Simulation summary

crystal	symmetry	system	theory	result
Fe2PtPd	I4/mmm	-	DFT (PBE)	DOS near EF (about ±0.2 eV) 0.689 states/eV per atom; mean Fermi speed 4.197 10⁵ m/s; degree of spin polarisation around EF -51.87 %; largest single-site spin moment (m_max) 3.156 μ_B
calcium bromide chloride	P2/m	ε_biax = +2.4% in the (001) plane, all other strains zero	rSCAN	harmonic average of the effective mass of holes over crystal directions 2.179 mₑ